Calculated properties

[PBEsol ΔSCF on r²SCAN+rVV10 geometries] amorphous Al2O3 with 7.2 OH per nm², N atom (bonded to 2 C and Zr; one of 3 alike) of intact adsorbed Zr(NMe2)4, coverage 0.45 per nm² (remark: its lab check passed, but had no case like this; one small patch, and a learned potential made the glass; the surface is metastable, as it has a lower form; at best metastable, as a reacted form is lower): BE(N 1s) relative to E_vac of the surface prior to adsorption (single-line experimental calibration) = 403.09 eV
[B3LYP-D4/C-PCM] wet-etch step in which HF in water breaks the Mo-O bond of the MoO₃ cluster model MoO₂(OH)-OMoO₂OH, 4 further explicit waters, etchant at 1 mol/L, a path on which the metal first binds the new group (remark: this method missed its lab check; the metal has fewer neighbors than in many solids, so may react far more easily than its film; the metal may hold too few waters; ωB97M-V's barriers on metals are below measured ones; forms with a further bridge, which can be much lower, were left out): rise in G at 25 °C evaluated between the same two points as the ωB97M-V barrier = 53.9 kJ mol⁻¹
[HISS] α-quartz SiO2 in P3221, C on Si's site next to interstitial H, net spin 1 μB at charge 0 and 0 μB at charge -1, in a metastable form at charge -1 (remark: it has rearranged away from the named sites; one charge is never the lowest (negative U); such values missed their lab check): optical ionization energy (vertical) for electron detrapping from charge -1 = 4.09 eV, vertical transition energy for radiative hole capture, initial charge state -1 = 4.89 eV
[PBEsol on r²SCAN geometries] IrSi in Pnma, dissolved Ta, rich limits set by the pure elements or spontaneous vacancies, ignoring other compounds (remark: not checked against measurements): Q_int (equilibrium, Ir-rich, from the most stable site) = 3.90 eV, Q_int (equilibrium, Si-rich, from the most stable site) = 4.58 eV